r2SCAN+U+rVV10 run on rubidium magnesium cobalt chloride (RbMgCoCl5) [C2/c, #15] finished: Mg NQCC (absolute value) = 7.67 MHz, highest ν_NQR(Mg) = 2.15 MHz, cobalt electric field gradient (Vzz) = -1.85 ×10²¹ V/m², EFG asymmetry parameter η at the Co site = 0.71, Co NQCC (absolute value) = 18.8 MHz, highest ν_NQR(Co) = 3.81 MHz
DFT (r2SCAN) run on intermetallic SrCuAgSn2 [I-4m2, #119] finished: Cu NQCC (absolute value) = 2.66 MHz, highest ν_NQR(Cu) = 1.33 MHz, silver electric field gradient (Vzz) = -1.02 ×10²¹ V/m², EFG asymmetry parameter η at the Ag site = 0.00, tin electric field gradient (Vzz) = 9.09 ×10²¹ V/m², EFG asymmetry parameter η at the Sn site = 0.10
r2SCAN+U run on LiNiAcF6 [P312] finished: Ni NQCC (absolute value) = 0.873 MHz, highest ν_NQR(Ni) = 0.436 MHz, actinium electric field gradient (Vzz) = -16.6 ×10²¹ V/m², EFG asymmetry parameter η at the Ac site = 0.00, fluorine electric field gradient (Vzz) = 4.78 ×10²¹ V/m², EFG asymmetry parameter η at the F site = 0.28
DFT (r2SCAN) run on cesium potassium aluminum fluoride (CsK2Al3F12) [R-3m, #166] finished: K NQCC (absolute value) = 3.49 MHz, highest ν_NQR(K) = 1.75 MHz, aluminum electric field gradient (Vzz) = -3.34 ×10²¹ V/m², EFG asymmetry parameter η at the Al site = 0.08, Al NQCC (absolute value) = 11.8 MHz, highest ν_NQR(Al) = 3.55 MHz
r2SCAN+rVV10 run on Rb2CsGe2Cl7 [C2/m, #12] finished: Rb NQCC (absolute value) = 6.00 MHz, highest ν_NQR(Rb) = 3.00 MHz, germanium electric field gradient (Vzz) = -4.09 ×10²¹ V/m², EFG asymmetry parameter η at the Ge site = 0.56, Ge NQCC (absolute value) = 19.4 MHz, highest ν_NQR(Ge) = 3.15 MHz
DFT (r2SCAN) run on Ca12Cu6Al [Im-3] finished: Cu NQCC (absolute value) = 17.2 MHz, highest ν_NQR(Cu) = 8.62 MHz, aluminum electric field gradient (Vzz) = 0.00 ×10²¹ V/m²
DFT (r2SCAN) run on CsLiGa2H8 [R-3] finished: Li NQCC (absolute value) = 0.0099 MHz, highest ν_NQR(Li) = 0.0049 MHz, gallium electric field gradient (Vzz) = 1.25 ×10²¹ V/m², EFG asymmetry parameter η at the Ga site = 0.00, Ga NQCC (absolute value) = 5.18 MHz, highest ν_NQR(Ga) = 2.59 MHz
DFT (r2SCAN) run on GaSr2O3Cl [P4/nmm, #129] finished: Cl NQCC (absolute value) = 0.552 MHz, highest ν_NQR(Cl) = 0.276 MHz
r2SCAN+U run on lithium chromium molybdenum oxide (LiCrMo2O8) [P-1, #2] finished: Cr NQCC (absolute value) = 2.63 MHz, highest ν_NQR(Cr) = 1.43 MHz
DFT (r2SCAN) run on Ba2SbO4 [I4/mmm, #139] finished: Sb NQCC (absolute value) = 86.2 MHz, highest ν_NQR(Sb) = 25.9 MHz
DFT (r2SCAN) run on intermetallic Sc2VCo2 [C2/c, #15] finished: V NQCC (absolute value) = 3.86 MHz, highest ν_NQR(V) = 0.820 MHz, cobalt electric field gradient (Vzz) = -1.52 ×10²¹ V/m², EFG asymmetry parameter η at the Co site = 0.92, Co NQCC (absolute value) = 15.5 MHz, highest ν_NQR(Co) = 3.01 MHz
r2SCAN+rVV10 run on Rb6I2BrCl3 [C2/m] finished: Br NQCC (absolute value) = 16.2 MHz, highest ν_NQR(Br) = 8.52 MHz